* cubic CsRbCd2F6 (space group Fm-3m, cubic), -1% uniaxial strain parallel to [111]: mBJ calculated Eg 6.28 eV
* hexagonal NbMo2WS8 (space group P-6m2, hexagonal): LDA calculated Eg 0.00 eV
* orthorhombic GaAl2Sb2As (space group Imm2, orthorhombic): PBE calculated Eg 0.44 eV
* monoclinic ordered Sc0.875In0.125N (space group P2/m, monoclinic), -3% biaxial strain parallel to (001): PBE calculated Eg 0.22 eV
* trigonal TiSiC2 (space group P3m1, trigonal), lattice fixed to that of NbSiC2: PBEsol calculated Eg 0.91 eV
* rhombohedral Cu2Pt (space group R32, rhombohedral): r2SCAN+rVV10 calculated Eg 0.00 eV
* trigonal Sr3Nb2TiO9 (space group P-3m1, trigonal): WC calculated Eg 0.00 eV
* hexagonal InGa2P3 (space group P6_3mc, hexagonal): PBEsol calculated Eg 0.90 eV
* trigonal ordered Zr0.5Ti0.5S2 (space group P-3m1, trigonal), +1% biaxial strain parallel to (0001): LDA calculated Eg 0.00 eV
* orthorhombic Hf3CoNiSi3 (space group Amm2, orthorhombic), -0.8% biaxial strain parallel to (001): PBE calculated Eg 0.00 eV
* rhombohedral Li2NbPO6 (space group R3, rhombohedral), lattice fixed to that of Li2NbSbO6: PBE0@PBE calculated Eg 4.84 eV
* CuAu-ordered Al0.5Ga0.5As, +3% biaxial strain parallel to (110): PBE calculated Eg 0.46 eV
* CuAu-ordered Al0.5In0.5As, +1.6% uniaxial strain parallel to [110]: HSE06 calculated Eg 1.32 eV
* beta-SiC, external pressure of 4 GPa: B3PW91 calculated Eg 2.79 eV [measured: SiC (3C, F-43m) at ambient pressure: band gap 2.3 eV (indirect)]
* HgZnO2 (space group P3m1): RPBE+U calculated Eg 0.00 eV
* rhombohedral ordered Ge0.7Si0.3 (space group R3m, rhombohedral): GFN1-xTB (tight binding) (remark: doubtful: the gap is so narrow that the bands may be crossed or inverted) calculated Eg 0.11 eV